DFT results

Task: estimate the DFT (PBEsol) result for a neutral Te_{Mn} center in tetragonal Ag2MnGeTe4 [I-42m] (cell size N_atoms = 32).
Answer: average displacement of first-nearest-neighbor atoms away from the defect site 0.364 Å and displacement d_max of the most displaced host atom 0.370 Å

Q: What does hybrid DFT (HSE06) give for Hf2TiSi2 [P4/mbm]?
A: The DOS near EF (about ±0.4 eV) is 0.561 states/eV per atom.

Task: estimate the hybrid DFT (HSE06) result for a (11-20)-oriented trigonal Pt-Al compound Pt2Al3 surface [P-3m1] (6.3 Å thick layer).
Answer: E_vac − EF 4.8 eV

Q: What does DFT (PBEsol) give for a (001)-oriented perovskite GdTiO3 surface (10.7 Å thick layer)?
A: The mean nearest-neighbour distance is 2.007 Å, the height difference between the highest and lowest nuclei in the film is 9.701 Å and the closest atom–atom distance is 1.810 Å.